GeSb2S2Te2 (space group R3m) | r²SCAN+rVV10 | reciprocal of the direction-averaged inverse hole effective mass: 0.374 m_0
PbC2O4 (space group P-1), sheet, 2 layers | rev-vdW-DF2 | reciprocal of the direction-averaged inverse hole effective mass: 1.861 m_0
Sb3GaSe3STe2 (space group Cm) | r²SCAN+D3(BJ) | reciprocal of the direction-averaged inverse hole effective mass: 0.586 m_0 | ΔE_mix vs. Cm Sb3GaSe4Te2 and Cm Sb3GaS4Te2: 1.963 meV per atom
Si2GeO6 (space group C222) | r²SCAN+D3(BJ) (remark: doubtful) | reciprocal of the direction-averaged inverse hole effective mass: 2.952 m_0
Sc2AlIn3N6 (space group Cm) | DFT (PBE) (remark: doubtful) | reciprocal of the direction-averaged inverse hole effective mass: 0.997 m_0
SnPtS4, 2D form | DFT (PBE) | reciprocal of the direction-averaged inverse hole effective mass: 0.462 m_0
Y4Hf2TiSnO14 (space group C2/m) | DFT-LDA | reciprocal of the direction-averaged inverse hole effective mass: 1.075 m_0
MgZn3O4 (space group Cmc2_1) | DFT (PBEsol) | reciprocal of the direction-averaged inverse hole effective mass: 0.725 m_0
Sr2TiHfO6 (space group I4/m) | DFT (PBEsol) (remark: doubtful) | reciprocal of the direction-averaged inverse hole effective mass: 2.015 m_0
Ti2N2S (space group Cmc21) | r2SCAN meta-GGA (remark: doubtful) | reciprocal of the direction-averaged inverse hole effective mass: 1.461 m_0
MgZnI4 (space group P2/m), 2D form, 1 layer | rev-vdW-DF2 | reciprocal of the direction-averaged inverse hole effective mass: 0.513 m_0
AlIn2GaSe4, sheet | AM05 | reciprocal of the direction-averaged inverse hole effective mass: 2.914 m_0
BiSbSeTe2 (space group C2/m), 2D form, 1 layer | rev-vdW-DF2 (remark: doubtful) | reciprocal of the direction-averaged inverse hole effective mass: 0.264 m_0
Ca3MgOF6 (space group Pmn21) | DFT-LDA (remark: doubtful) | reciprocal of the direction-averaged inverse hole effective mass: 8.369 m_0
SrCaC2O6 (space group Pmc2_1) | r2SCAN meta-GGA (remark: doubtful) | reciprocal of the direction-averaged inverse hole effective mass: 3.973 m_0
Ca6N2BiSb (space group Fm-3m) | optB88-vdW | reciprocal of the direction-averaged inverse hole effective mass: 0.137 m_0 | Hill-averaged shear modulus GH: 49.44 GPa | Hill Young's modulus EH: 115.5 GPa | maximum zone-centre phonon frequency ω_max of the modelled cell: 434.7 cm^-1 | ΔE_mix vs. Pm-3m Ca3NBi and Pm-3m Ca3NSb: 0.917 meV per atom | VRH Poisson's ratio: 0.168
ScAuGe (space group F-43m) | SCAN | reciprocal of the direction-averaged inverse hole effective mass: 0.205 m_0
Bi4PO4Cl (space group C2/m) | DFT (PBE) | reciprocal of the direction-averaged inverse hole effective mass: 0.573 m_0 | Hill-averaged shear modulus GH: 32.35 GPa | Hill Young's modulus EH: 78.81 GPa
Al5GaN6 (space group P31m) | DFT-LDA | reciprocal of the direction-averaged inverse hole effective mass: 0.617 m_0
In4TeSeS2 (space group Pm), sheet, 2 layers | rev-vdW-DF2 | reciprocal of the direction-averaged inverse hole effective mass: 2.487 m_0
HfGeSi4N8 (space group I-4) | mBJ (remark: doubtful) | reciprocal of the direction-averaged inverse hole effective mass: 2.132 m_0
Pb4SnSeTe3S (space group Imm2) | DFT (PBE) (remark: doubtful) | reciprocal of the direction-averaged inverse hole effective mass: 0.122 m_0
Y5Sc3In4N12 (space group I-4m2) | r2SCAN meta-GGA | reciprocal of the direction-averaged inverse hole effective mass: 0.367 m_0 | ΔE_mix vs. P4/mmm Sc2InN3 and P4/mmm Y2InN3: 28.69 meV per atom
NaLiI6O16 (space group P-4) | r2SCAN meta-GGA (remark: doubtful) | reciprocal of the direction-averaged inverse hole effective mass: 2.928 m_0